Relaxed structures from a DFT study of an O vacancy near the interface of amorphous Al2O3 on β-Ga2O3(-201)

They can include metastable forms and reference structures, such as a clean host or a free molecule. Learned potentials proposed many of the starting structures, and made any amorphous part.

A periodic cell (Al48Ga60O161, charge +1, net moment 1 μB), relaxed in HSE06:
269
Lattice="10.5862 0 0 0.3246 10.5813 0 0 0 25.3893" pbc="T T T"
Al 0.433 9.962 0.024
Ga 5.95 8.706 0.123
Ga 3.65 6.675 0.221
Ga 7.803 0.168 0.413
Ga 9.853 2.262 0.357
Ga 1.656 4.248 0.461
O 3.346 4.874 0.815
O 5.424 6.962 0.764
O 7.589 9.097 1.022
O 0.96 2.679 1.085
O 0.374 5.536 1.07
O 4.748 9.974 1.104
O 9.569 0.48 1.168
O 6.187 4.042 1.176
O 8.374 6.155 1.165
O 6.638 1.456 1.268
O 3.865 1.926 1.252
O 2.592 7.712 1.29
O 10.468 8.509 1.307
O 1.826 10.444 1.319
O 8.785 3.402 1.399
Ga 6.43 5.906 2.008
Ga 4.32 3.78 2.082
Ga 2.058 1.614 2.237
Ga 1.021 7.207 2.247
Ga 8.672 8.043 2.179
Ga 3.199 9.293 2.162
Ga 5.054 0.809 2.421
Ga 7.254 2.916 2.491
Ga 9.361 4.962 2.47
Ga 10.828 10.122 2.625
O 4.917 5.331 3.112
O 7.097 7.378 3.135
O 2.741 3.232 3.151
O 3.303 0.396 3.301
O 5.493 2.534 3.342
O 9.881 6.728 3.261
O 7.662 4.645 3.368
O 2.057 6.046 3.431
O 4.273 8.201 3.419
O 1.469 8.844 3.409
O 9.24 9.465 3.443
O 0.606 1.09 3.482
O 6.442 10.268 3.512
O 8.313 1.779 3.604
O 10.505 3.942 3.566
Ga 3.769 6.509 3.953
Ga 5.973 8.547 4.008
Ga 9.996 2.279 4.149
Ga 1.641 4.373 4.065
Ga 7.781 0.114 4.153
Ga 9.767 6.871 5.133
Ga 3.205 0.51 5.159
Ga 5.391 2.637 5.199
Ga 7.574 4.757 5.214
Ga 1.391 8.945 5.248
O 4.903 0.951 5.723
O 9.275 5.2 5.736
O 0.859 7.272 5.744
O 7.083 3.074 5.761
O 3.075 9.424 5.753
O 1.505 4.478 5.935
O 3.679 6.596 5.865
O 5.873 8.698 5.897
O 7.697 0.249 5.999
O 2.079 1.7 5.978
O 9.883 2.383 6.002
O 4.242 3.826 5.955
O 6.427 5.946 5.961
O 8.625 8.04 5.961
O 10.81 10.152 5.999
Ga 4.866 5.372 6.938
Ga 4.111 8.341 6.939
Ga 0.516 1.126 6.981
Ga 8.118 2.018 7.018
Ga 2.694 3.242 6.967
Ga 10.301 4.134 6.99
Ga 1.912 6.223 6.955
Ga 7.065 7.478 6.953
Ga 9.244 9.577 6.981
Ga 6.267 10.472 6.973
O 2.536 7.774 7.949
O 9.328 0.769 8.009
O 6.559 1.434 8.008
O 0.932 2.893 7.998
O 8.742 3.563 8.018
O 3.122 5.012 7.983
O 0.359 5.652 8.002
O 5.291 7.115 7.978
O 7.47 9.218 7.992
O 4.726 9.883 7.975
O 1.551 0.062 8.231
O 3.734 2.186 8.22
O 5.902 4.314 8.227
O 8.091 6.417 8.231
O 10.275 8.518 8.234
Ga 3.254 0.497 8.752
Ga 5.419 2.635 8.785
Ga 7.589 4.751 8.803
Ga 9.789 6.838 8.785
Ga 1.393 8.953 8.757
Ga 3.025 5.113 9.845
Ga 5.212 7.221 9.838
Ga 7.378 9.333 9.848
Ga 9.227 0.884 9.858
Ga 0.825 3.012 9.852
O 0.33 1.336 10.427
O 2.52 3.443 10.417
O 4.705 5.563 10.445
O 6.892 7.663 10.442
O 9.061 9.788 10.427
O 3.157 0.611 10.624
O 10.252 4.2 10.647
O 1.869 6.298 10.642
O 4.044 8.408 10.612
O 1.284 9.065 10.627
O 6.228 10.536 10.631
O 8.082 2.075 10.663
O 5.333 2.743 10.658
O 7.505 4.864 10.682
O 9.694 6.955 10.665
Ga 1.385 0.248 11.622
Ga 6.514 1.496 11.642
Ga 2.499 7.835 11.617
Ga 10.114 8.71 11.648
Ga 4.668 9.954 11.607
Ga 3.57 2.378 11.659
Ga 8.7 3.63 11.66
Ga 5.737 4.501 11.708
Ga 0.304 5.724 11.65
Ga 7.926 6.599 11.719
O 2.021 1.777 12.642
O 10.732 10.253 12.64
O 4.776 1.15 12.723
O 4.167 3.924 12.665
O 6.355 6.04 12.716
O 0.748 7.476 12.725
O 8.57 8.148 12.681
O 2.901 9.584 12.661
O 6.968 3.267 12.752
O 9.139 5.38 12.805
O 5.686 8.886 12.832
O 7.547 0.428 12.865
O 9.743 2.579 12.866
O 1.331 4.662 12.861
O 3.479 6.819 12.947
Ga 9.25 0.891 13.332
Ga 0.866 2.979 13.379
Ga 3.01 5.114 13.443
Ga 7.374 9.323 13.379
Ga 5.178 7.242 13.452
Al 2.821 9.722 14.421
Al 4.726 1.183 14.519
Al 6.917 3.324 14.536
Al 0.712 7.521 14.499
Al 9.159 5.455 14.619
O 6.357 1.707 15.046
O 4.467 10.143 14.954
O 1.327 0.234 15.149
O 0.222 5.932 15.116
O 2.219 8.209 15.15
O 9.156 1.029 15.187
O 0.81 2.895 15.221
O 8.553 3.824 15.176
O 5.7 4.478 15.205
O 7.227 9.423 15.222
O 2.912 5.033 15.259
O 8.038 6.653 15.348
O 5.349 7.327 15.307
O 3.584 2.288 15.357
Al 6.432 6.016 15.901
Al 1.94 1.701 16.002
Al 7.356 0.539 16.119
Al 4.08 3.884 16.099
Al 9.756 2.703 16.193
Al 5.546 9.016 16.151
Al 10.588 10.422 16.177
Al 1.391 5.131 16.456
Al 8.345 8.2 16.514
O 8.963 9.884 16.888
Al 2.362 8.285 16.966
O 5.703 0.057 17.1
O 0.152 1.374 17.142
O 10.503 4.144 17.186
O 7.93 1.964 17.299
O 1.507 6.771 17.341
O 3.966 9.024 17.253
O 2.656 4.16 17.422
O 6.917 5.232 17.398
O 6.718 8.05 17.361
O 1.071 9.453 17.396
O 2.65 1.003 17.538
O 5.077 3.54 17.663
O 9.308 7.143 17.688
Al 4.135 0.109 17.941
Al 6.919 3.415 18.111
Al 1.126 0.409 18.285
Al 8.18 5.937 18.387
Al 3.798 4.151 18.732
Al 0.325 7.418 18.696
Al 7.701 0.821 18.93
Al 10.208 4.114 18.917
O 8.45 4.236 18.953
Al 6.62 8.336 19.125
O 6.505 2.064 19.294
O 10.677 5.756 19.559
O 2.087 7.93 19.601
O 7.558 9.746 19.589
O 4.339 0.48 19.686
O 4.15 5.599 19.664
O 7.476 6.857 19.718
O 4.913 8.4 19.709
O 9.126 0.764 19.881
O 0.446 2.902 19.872
O 10.282 8.616 19.889
O 1.144 0.185 19.952
O 3.435 2.989 20.014
Al 3.6 7.22 20.105
Al 5.095 2.139 20.369
Al 1.897 3.117 20.85
Al 9.042 9.665 20.827
Al 4.381 9.753 20.817
Al 10.519 1.31 20.912
Al 1.2 9.118 20.852
O 5.731 3.774 21.044
Al 0.285 5.849 21.314
Al 4.979 5.353 21.384
Al 7.956 6.544 21.406
O 1.625 4.697 21.693
O 9.198 5.276 21.832
O 4.066 6.923 21.789
O 2.883 9.453 21.772
O 8.609 8.093 21.9
O 10.563 10.272 21.895
O 5.323 1.522 22.031
O 1.548 1.849 21.961
O 0.868 7.363 21.987
O 6.376 6.293 22.074
O 5.53 9.365 22.08
O 9.474 2.248 22.24
O 7.782 0.03 22.282
Al 6.132 0.119 22.76
Al 5.562 3.196 22.821
O 4.249 4.486 22.83
Al 5.46 7.696 22.83
Al 8.858 3.767 22.913
Al 9.225 0.683 23.209
Al 2.597 4.792 23.203
O 7.166 3.734 23.517
Al 3.078 9.441 23.567
Al 1.707 1.742 23.69
Al 0.947 7.408 23.727
Al 8.6 8.329 23.658
O 6.895 8.006 23.981
O 3.03 0.561 24.109
O 2.015 3.431 24.16
O 2.156 6.178 24.217
O 9.833 7.074 24.224
O 4.246 8.196 24.182
O 1.496 8.984 24.256
O 0.208 1.047 24.355
O 5.249 2.456 24.447
O 9.727 4.192 24.403
O 9.382 9.76 24.382
O 6.181 10.533 24.509
O 8.239 1.693 24.676
Al 4.47 0.997 25.157
Al 6.81 2.902 25.173
Al 9.563 5.693 25.294

A periodic cell (Al48Ga60O161), relaxed in HSE06:
269
Lattice="10.5862 0 0 0.3246 10.5813 0 0 0 25.3893" pbc="T T T"
Al 0.456 9.936 0.026
Ga 5.964 8.685 0.115
Ga 3.667 6.659 0.218
Ga 9.869 2.254 0.35
Ga 7.829 0.146 0.421
Ga 1.679 4.236 0.435
O 3.367 4.855 0.815
O 5.44 6.944 0.771
O 7.602 9.078 1.023
O 0.981 2.669 1.074
O 0.391 5.515 1.067
O 4.758 9.954 1.104
O 9.589 0.467 1.171
O 3.878 1.908 1.24
O 6.201 4.015 1.159
O 8.385 6.132 1.167
O 6.647 1.434 1.261
O 2.606 7.691 1.292
O 10.482 8.493 1.316
O 1.841 10.426 1.318
O 8.811 3.384 1.415
Ga 6.446 5.889 2.012
Ga 4.332 3.763 2.081
Ga 2.068 1.603 2.23
Ga 8.684 8.029 2.183
Ga 3.21 9.277 2.164
Ga 1.033 7.191 2.251
Ga 5.062 0.794 2.416
Ga 7.264 2.901 2.479
Ga 9.373 4.947 2.479
Ga 10.838 10.11 2.626
O 4.929 5.316 3.112
O 7.109 7.367 3.141
O 2.753 3.216 3.152
O 3.31 0.388 3.299
O 5.5 2.525 3.335
O 9.889 6.716 3.263
O 7.662 4.637 3.362
O 2.07 6.03 3.429
O 4.284 8.186 3.417
O 1.478 8.834 3.412
O 9.247 9.456 3.444
O 0.615 1.082 3.477
O 6.451 10.256 3.508
O 8.32 1.766 3.6
O 10.518 3.928 3.569
Ga 3.78 6.497 3.956
Ga 5.982 8.537 4.013
Ga 1.654 4.359 4.069
Ga 7.787 0.104 4.158
Ga 10.002 2.266 4.151
Ga 9.76 6.876 5.137
Ga 3.197 0.516 5.159
Ga 5.382 2.643 5.196
Ga 7.564 4.763 5.212
Ga 1.384 8.95 5.254
O 4.899 0.954 5.713
O 7.078 3.077 5.75
O 9.269 5.201 5.725
O 0.856 7.273 5.738
O 3.072 9.427 5.745
O 1.502 4.482 5.934
O 3.675 6.598 5.863
O 5.869 8.701 5.897
O 7.69 0.252 5.998
O 2.069 1.707 5.975
O 9.876 2.385 5.999
O 4.233 3.833 5.953
O 6.418 5.953 5.959
O 8.617 8.048 5.958
O 10.8 10.159 5.994
Ga 4.857 5.379 6.948
Ga 4.104 8.348 6.941
Ga 0.507 1.133 6.991
Ga 8.108 2.025 7.019
Ga 2.683 3.249 6.978
Ga 10.292 4.14 6.99
Ga 1.904 6.229 6.958
Ga 7.058 7.486 6.963
Ga 9.236 9.585 6.992
Ga 6.259 10.481 6.977
O 2.527 7.782 7.945
O 9.317 0.777 8.008
O 6.544 1.447 8
O 0.92 2.904 7.997
O 8.729 3.575 8.008
O 3.108 5.025 7.99
O 0.348 5.662 7.996
O 5.28 7.125 7.979
O 7.46 9.229 7.994
O 4.714 9.894 7.97
O 1.548 0.061 8.219
O 3.728 2.188 8.212
O 5.897 4.317 8.217
O 8.09 6.421 8.221
O 10.276 8.519 8.223
Ga 3.243 0.505 8.763
Ga 5.406 2.645 8.794
Ga 7.579 4.761 8.809
Ga 9.782 6.846 8.797
Ga 1.387 8.959 8.773
Ga 5.18 7.247 9.848
Ga 9.206 0.903 9.867
Ga 0.797 3.044 9.859
Ga 2.99 5.148 9.863
Ga 7.358 9.355 9.859
O 0.316 1.356 10.401
O 2.5 3.465 10.402
O 4.683 5.579 10.431
O 6.87 7.678 10.424
O 9.048 9.8 10.415
O 3.133 0.63 10.623
O 8.05 2.101 10.644
O 10.227 4.233 10.646
O 4.016 8.428 10.626
O 1.27 9.085 10.629
O 6.197 10.561 10.618
O 5.304 2.764 10.658
O 7.482 4.885 10.676
O 1.838 6.33 10.673
O 9.675 6.982 10.662
Ga 1.365 0.278 11.621
Ga 6.486 1.521 11.647
Ga 4.649 9.975 11.624
Ga 3.539 2.41 11.666
Ga 8.674 3.652 11.661
Ga 5.704 4.526 11.716
Ga 0.265 5.768 11.7
Ga 7.899 6.625 11.715
Ga 2.458 7.867 11.67
Ga 10.098 8.728 11.667
O 1.986 1.812 12.626
O 10.71 10.295 12.607
O 4.736 1.172 12.718
O 6.934 3.295 12.74
O 4.125 3.963 12.66
O 6.329 6.066 12.704
O 8.533 8.174 12.662
O 2.886 9.609 12.664
O 7.518 0.441 12.842
O 9.713 2.577 12.843
O 9.123 5.417 12.783
O 0.689 7.543 12.784
O 5.688 8.909 12.84
O 1.298 4.676 12.866
O 3.473 6.842 12.952
Ga 9.218 0.894 13.339
Ga 0.824 2.996 13.39
Ga 7.372 9.345 13.416
Ga 2.964 5.155 13.461
Ga 5.167 7.268 13.467
Al 2.809 9.716 14.432
Al 4.679 1.204 14.522
Al 6.9 3.374 14.536
Al 9.155 5.506 14.608
Al 0.498 7.73 14.628
O 4.464 10.143 14.94
O 6.309 1.751 15.001
O 1.324 0.241 15.135
O 8.554 3.877 15.085
O 0.195 6.009 15.127
O 9.088 0.949 15.177
O 0.742 2.896 15.216
O 5.676 4.517 15.213
O 2.179 8.226 15.156
O 2.886 5.036 15.267
O 8.02 6.681 15.334
O 5.35 7.366 15.314
O 7.284 9.472 15.261
O 3.538 2.299 15.366
Al 6.441 6.054 15.914
Al 1.866 1.707 16.009
Al 7.323 0.661 16.107
Al 4.065 3.891 16.107
Al 10.541 10.321 16.118
Al 9.659 2.723 16.214
Al 5.557 9.048 16.168
Al 1.372 5.171 16.443
Al 8.41 8.306 16.491
Al 2.347 8.3 16.952
O 5.645 0.118 17.057
O 0.111 1.35 17.104
O 7.984 2.233 17.069
O 10.498 4.167 17.181
O 8.717 10.165 17.228
O 3.951 9.041 17.257
O 2.665 4.184 17.433
O 6.929 5.246 17.395
O 1.515 6.782 17.36
O 6.733 8.081 17.36
O 1.038 9.437 17.439
O 2.601 1.02 17.546
O 5.099 3.517 17.672
O 9.306 7.198 17.712
Al 4.093 0.132 17.913
Al 6.977 3.394 18.081
Al 1.069 0.411 18.274
Al 8.205 5.939 18.366
Al 3.817 4.117 18.731
Al 0.335 7.421 18.696
Al 7.781 0.533 18.817
Al 10.219 4.104 18.91
O 8.467 4.248 18.967
Al 6.614 8.264 19.131
O 6.619 1.912 19.166
O 10.69 5.745 19.557
O 2.096 7.901 19.637
O 4.363 0.437 19.663
O 4.168 5.561 19.674
O 7.474 6.798 19.725
O 4.911 8.337 19.721
O 7.539 9.627 19.706
O 1.15 0.17 19.946
O 9.128 0.681 19.89
O 0.453 2.871 19.859
O 10.298 8.583 19.922
O 3.479 2.937 20.001
Al 3.598 7.172 20.129
Al 5.209 2.063 20.279
Al 1.929 3.062 20.817
Al 1.222 9.105 20.845
Al 4.401 9.713 20.797
Al 10.514 1.272 20.899
Al 9.052 9.601 20.865
O 5.801 3.713 20.977
Al 5.02 5.293 21.348
Al 0.313 5.812 21.306
Al 7.979 6.489 21.4
O 1.654 4.653 21.666
O 9.228 5.229 21.838
O 4.082 6.856 21.81
O 2.904 9.425 21.767
O 8.639 8.025 21.921
O 10.591 10.237 21.916
O 5.396 1.468 21.974
O 1.558 1.82 21.952
O 0.891 7.31 22.006
O 6.398 6.238 22.077
O 5.53 9.317 22.084
O 9.483 2.203 22.24
O 8.137 10.533 22.328
Al 6.152 0.062 22.75
Al 5.597 3.127 22.764
O 4.278 4.401 22.769
Al 5.474 7.643 22.825
Al 8.878 3.727 22.904
Al 9.256 0.64 23.214
Al 2.636 4.756 23.166
O 7.181 3.689 23.494
Al 3.095 9.406 23.556
Al 1.724 1.717 23.675
Al 0.967 7.365 23.735
Al 8.618 8.296 23.667
O 6.909 7.969 23.984
O 3.042 0.529 24.101
O 2.043 3.406 24.145
O 2.185 6.128 24.214
O 9.853 7.04 24.242
O 4.258 8.157 24.186
O 1.519 8.945 24.263
O 0.229 1.023 24.358
O 5.262 2.409 24.409
O 9.734 4.147 24.412
O 9.411 9.724 24.402
O 6.183 10.493 24.501
O 8.253 1.667 24.682
Al 4.479 0.965 25.146
Al 6.809 2.868 25.149
Al 9.574 5.657 25.3
